Simulation summary

Task: estimate the DFT-LDA result for C4H5N3O2 (P1, triclinic) (at p = 3 GPa).
Answer: calculated minimum direct energy gap 2.019 eV

Q: What does DFT-LDA give for stannite copper zinc tin sulfide?
A: The calculated minimum direct energy gap is 0.146 eV.

Task: estimate the PBE0-1/3 result for wurtzite cadmium selenide (P6_3mc, hexagonal).
Answer: calculated minimum direct energy gap 2.721 eV
In the lab, it shows a band gap of 1.7 eV (hexagonal).

Q: What does GW (G₀W₀@PBEsol) give for C8H6Se2 (P2_1/c, monoclinic) (at the lattice parameters of C8H6S2)?
A: The calculated minimum direct energy gap is 3.887 eV.

Task: estimate the DFT (PBEsol) result for BaCa5ZrO8 (Immm, orthorhombic).
Answer: calculated minimum direct energy gap 3.325 eV

Q: What does GW (G₀W₀@PBEsol) give for cubic BTO (at p = 4 GPa)?
A: The calculated minimum direct energy gap is 3.308 eV.
As measured, BaTiO3 (Pm-3m) at ambient pressure has a band gap of 3.41 eV (thermal gap from high-temperature equilibrium conductivity (above 600 C), conductivity minimum vs PO2).

Q: What does HSE06 hybrid DFT give for 6H hexagonal perovskite Ba3SrTa2O9?
A: The calculated minimum direct energy gap is 5.827 eV.

Task: estimate the HSE06 hybrid DFT result for Ag3InP2O8 (C2/m) (-1.5% biaxial strain in the (001) plane).
Answer: calculated minimum direct energy gap 3.378 eV, hole effective mass (harmonic mean over directions) 2.683 m_e, strain energy 1.803 meV per atom and mean in-plane stress σ_∥ (positive = tensile) -1.622 GPa

Task: estimate the HSE06 hybrid DFT result for BeNa2GeO4 (I-4, tetragonal) (at the lattice parameters of BeAg2GeO4).
Answer: calculated minimum direct energy gap 5.673 eV

Q: What does PBEsol+D3(BJ) give for KLi2LaCl6 (R3, rhombohedral)?
A: The calculated minimum direct energy gap is 4.509 eV.

Q: What does HSEsol give for Li2AgAsSeS3 (Cm, monoclinic)?
A: The calculated minimum direct energy gap is 2.400 eV and the optical transition energy (median) is 5.802 eV.

Q: What does r2SCAN meta-GGA give for Cu4ZrSnS6 (Cm)?
A: The calculated minimum direct energy gap is 0.264 eV.

Q: What does optB88-vdW give for SiSb4Se7 (P-3m1) (remark: doubtful: the gap is so narrow that the bands may be crossed or inverted)?
A: The calculated minimum direct energy gap is 0.029 eV.

Q: What does DFT (PBEsol) give for AgCdHgBSe4 (I-4) (remark: doubtful: the gap is so narrow that the bands may be crossed or inverted)?
A: The calculated minimum direct energy gap is 0.051 eV.

Q: What does DFT (PBEsol) give for SnTe (tin(II) telluride) (P6_3/mmc, hexagonal) (initial structure: wurtzite)?
A: The calculated minimum direct energy gap is 0.338 eV.
Experimentally, SnTe (rock-salt, Fm-3m) has a band gap of 0.3 eV (0 K, direct).

Task: estimate the HSE06+D3(BJ) result for C16H4Cl4N4 (P-1, triclinic) (-0.5% isotropic strain within the (001) plane).
Answer: calculated minimum direct energy gap 2.349 eV, strain energy 0.014 meV per atom and mean in-plane stress σ_∥ (positive = tensile) -0.056 GPa